DFT results

r²SCAN ΔSCF gives an O atom (of a hydroxyl; neighbours Ga at 1.88 Å (which has 3 O), In at 2.21 Å (6 O); H at 0.964 Å; 0.96 Å from the defect) at an O vacancy holding two H (charge +2; as one H on metal and a hydroxyl; the missing O was bonded to 1 In, 1 Ga and 1 Zn; nearest metals Ga at 1.8 Å, In at 2.1 Å, Zn at 2.6 Å, Ga at 3.1 Å and Zn at 3.8 Å) in low-density a-InGaZnO4 model with ρ = 4.75 g·cm⁻³ (remark: a learned potential made the glass; without the cell's charged background, about 0.2 eV higher per unit of positive charge) an O 1s core-level binding energy shift relative to the O average in the defect-free film of 2.37 eV.
PBEsol ΔSCF on HSE06 geometries gives an O atom (bonded to 2 Si at 1.61 Å with an angle of 142°; 4.1 Å from the defect's centre; 3.6 Å into the amorphous SiO2 from the interface) at a Si dangling bond (backed by three O) (charge 0; spin moment 1 μB; 4.3 Å into the amorphous SiO2 from the interface) in a stack of SiO2 on Si(110) (remark: atoms' shifts narrowly missed their lab check; one small model of the interface; the mean of any spin-split line) a ΔE_B(O 1s) relative to the same atom in the defect-free system of 0.00 eV.